DFT results

[r²SCAN] CaPtSi (P21/c): 5d orbital population per Pt atom (occupied states) = 9.2, band center ε_5d − EF of occupied Pt states = -4.07 eV, 3p orbital population per Si atom (occupied states) = 3.3, band center ε_3p − EF of occupied Si states = -3.51 eV
[r²SCAN] Mg3Ru2IrSn3 (P-62m, no. 189): 4d orbital population per Ru atom (occupied states) = 7.8, band center ε_4d − EF of occupied Ru states = -1.82 eV, 5d orbital population per Ir atom (occupied states) = 8.6, band center ε_5d − EF of occupied Ir states = -2.47 eV, 5s orbital population per Sn atom (occupied states) = 1.5, band center ε_5s − EF of occupied Sn states = -7.91 eV
[r²SCAN+rVV10] RbKGeI4 (I4mm): 4p orbital population per Ge atom (occupied states) = 2.0, 5p orbital population per I atom (occupied states) = 5.4, barycentre of the filled part of the I 5p band referenced to the valence band edge Ev = -2.27 eV
[r²SCAN] Cr2Pd9Bi (P4/mmm, no. 123): 3d orbital population per Cr atom (occupied states) = 4.8, band center ε_3d − EF of occupied Cr states = -1.79 eV, 4d orbital population per Pd atom (occupied states) = 9.3, band center ε_4d − EF of occupied Pd states = -2.76 eV, 6s orbital population per Bi atom (occupied states) = 1.7, band center ε_6s − EF of occupied Bi states = -11.35 eV
[r²SCAN] Ti2Ni2GeSb (I-42d, no. 122): 4p orbital population per Ge atom (occupied states) = 3.3, band center ε_4p − EF of occupied Ge states = -3.86 eV, 5s orbital population per Sb atom (occupied states) = 1.5, band center ε_5s − EF of occupied Sb states = -11.36 eV, 5p orbital population per Sb atom (occupied states) = 3.8, band center ε_5p − EF of occupied Sb states = -4.75 eV
[r²SCAN] Tl2Sn(PO4)2 (P-3, no. 147): 5p orbital population per Sn atom (occupied states) = 0.9, barycentre of the filled part of the Sn 5p band referenced to the valence band edge Ev = -5.87 eV, 3p orbital population per P atom (occupied states) = 1.1, barycentre of the filled part of the P 3p band referenced to the valence band edge Ev = -5.17 eV, 2p orbital population per O atom (occupied states) = 5.0, barycentre of the filled part of the O 2p band referenced to the valence band edge Ev = -2.83 eV
[r²SCAN] La2Ni2Al (P4/mbm, no. 127): 3p orbital population per Al atom (occupied states) = 2.1, band center ε_3p − EF of occupied Al states = -1.93 eV
[r²SCAN] Sr4PdIr2O9 (P1, no. 1): 4d orbital population per Pd atom (occupied states) = 8.6, barycentre of the filled part of the Pd 4d band referenced to the valence band edge Ev = -2.75 eV, 5d orbital population per Ir atom (occupied states) = 6.7, barycentre of the filled part of the Ir 5d band referenced to the valence band edge Ev = -4.05 eV, 2p orbital population per O atom (occupied states) = 5.1, barycentre of the filled part of the O 2p band referenced to the valence band edge Ev = -3.86 eV
[r²SCAN] La3Ru2 (R-3c, no. 167): 5d orbital population per La atom (occupied states) = 2.1, band center ε_5d − EF of occupied La states = -1.66 eV, 4f orbital population per La atom (occupied states) = 0.2, band center ε_4f − EF of occupied La states = -1.32 eV, 4d orbital population per Ru atom (occupied states) = 7.5, band center ε_4d − EF of occupied Ru states = -1.58 eV
[r²SCAN] Sc(SO4)(OH) (C2/c): 2p orbital population per O atom (occupied states) = 4.9, barycentre of the filled part of the O 2p band referenced to the valence band edge Ev = -2.72 eV
[r²SCAN] Ba2Pd5Ag5 (Pmmm, no. 47): 5p orbital population per Ba atom (occupied states) = 6.0, band center ε_5p − EF of occupied Ba states = -13.58 eV, 4d orbital population per Pd atom (occupied states) = 9.6, band center ε_4d − EF of occupied Pd states = -2.12 eV, 4d orbital population per Ag atom (occupied states) = 9.9, band center ε_4d − EF of occupied Ag states = -4.72 eV
[r²SCAN+U+rVV10] C2H7CoO8P (P2_1/c, no. 14): 3p orbital population per P atom (occupied states) = 1.3, barycentre of the filled part of the P 3p band referenced to the valence band edge Ev = -5.93 eV, 2p orbital population per O atom (occupied states) = 4.9, barycentre of the filled part of the O 2p band referenced to the valence band edge Ev = -4.07 eV
[r²SCAN] GaAlN2 (Pmc2_1, no. 26): 4s orbital population per Ga atom (occupied states) = 0.7, barycentre of the filled part of the Ga 4s band referenced to the valence band edge Ev = -6.94 eV, 4p orbital population per Ga atom (occupied states) = 0.9, barycentre of the filled part of the Ga 4p band referenced to the valence band edge Ev = -2.92 eV, 3p orbital population per Al atom (occupied states) = 0.8, barycentre of the filled part of the Al 3p band referenced to the valence band edge Ev = -3.06 eV
[r²SCAN+rVV10] Li6CaI8 (Fm-3m, no. 225): 5p orbital population per I atom (occupied states) = 5.7, barycentre of the filled part of the I 5p band referenced to the valence band edge Ev = -1.35 eV
[r²SCAN] Sc2IrPdIn4 (Amm2, no. 38): 3d orbital population per Sc atom (occupied states) = 1.7, band center ε_3d − EF of occupied Sc states = -1.88 eV, 5d orbital population per Ir atom (occupied states) = 8.2, band center ε_5d − EF of occupied Ir states = -2.53 eV, 4d orbital population per Pd atom (occupied states) = 9.3, band center ε_4d − EF of occupied Pd states = -3.60 eV
[r²SCAN] Ag2CuInSe4 (I-42m): 5p orbital population per In atom (occupied states) = 1.6, 4p orbital population per Se atom (occupied states) = 4.6, band center ε_4p − EF of occupied Se states = -2.98 eV
[r²SCAN] BaPt2Sn (Pnma, no. 62): 5p orbital population per Ba atom (occupied states) = 6.0, band center ε_5p − EF of occupied Ba states = -13.52 eV, 5d orbital population per Pt atom (occupied states) = 9.2, band center ε_5d − EF of occupied Pt states = -3.03 eV, 5s orbital population per Sn atom (occupied states) = 1.5, band center ε_5s − EF of occupied Sn states = -7.83 eV
[r²SCAN+rVV10] Dy7C2OI12 (P-1, no. 2): 5d orbital population per Dy atom (occupied states) = 1.7, barycentre of the filled part of the Dy 5d band referenced to the valence band edge Ev = -3.73 eV, 2p orbital population per C atom (occupied states) = 3.0, barycentre of the filled part of the C 2p band referenced to the valence band edge Ev = -4.07 eV, 2p orbital population per O atom (occupied states) = 4.8, barycentre of the filled part of the O 2p band referenced to the valence band edge Ev = -6.50 eV
[r²SCAN] Ba2MgZn3Ge4 (P-4m2, no. 115): 4p orbital population per Ge atom (occupied states) = 3.8, band center ε_4p − EF of occupied Ge states = -2.27 eV
[r²SCAN] YbZr2Ru3 (P4/mmm): 4d orbital population per Ru atom (occupied states) = 7.4, band center ε_4d − EF of occupied Ru states = -2.10 eV
[r²SCAN] HfAu4Zn3 (P4/mmm): 5d orbital population per Hf atom (occupied states) = 3.4, band center ε_5d − EF of occupied Hf states = -3.16 eV, 5d orbital population per Au atom (occupied states) = 9.7, band center ε_5d − EF of occupied Au states = -5.22 eV, 3d orbital population per Zn atom (occupied states) = 10, band center ε_3d − EF of occupied Zn states = -7.80 eV
[r²SCAN+U] LuCrO4 (I4_122, no. 98): 2p orbital population per O atom (occupied states) = 4.8, barycentre of the filled part of the O 2p band referenced to the valence band edge Ev = -4.13 eV
[r²SCAN] ZnIn12Bi3 (P4/mmm, no. 123): 6s orbital population per Bi atom (occupied states) = 1.8, band center ε_6s − EF of occupied Bi states = -10.62 eV, 6p orbital population per Bi atom (occupied states) = 3.0, band center ε_6p − EF of occupied Bi states = -2.73 eV
[r²SCAN] Ba2LaPt4Sn3 (P-4m2, no. 115): 5d orbital population per Pt atom (occupied states) = 9.1, band center ε_5d − EF of occupied Pt states = -3.26 eV, 5s orbital population per Sn atom (occupied states) = 1.5, band center ε_5s − EF of occupied Sn states = -7.63 eV, 5p orbital population per Sn atom (occupied states) = 3.0, band center ε_5p − EF of occupied Sn states = -2.94 eV